Calculated properties

We ran DFT-r2SCAN on As substituting for Si at the coincidence interface of C54 TiSi2(001) with bcc Ta(110) (one solute atom per 1.18 nm², matched at 6:15 surface cells, rotated by 10.7°, Ta strained by 1.6% and 0.2%, with a the shortest axis and c the longest) (remark: not checked against measurements; an idealized interface, with no sites tried inside the Ta; the conductor would break within itself first) and found that its free-surface segregation energy from a substitutional site in bulk TiSi2 (negative if bound) (solute on the TiSi2 fracture surface) is -1.03 eV.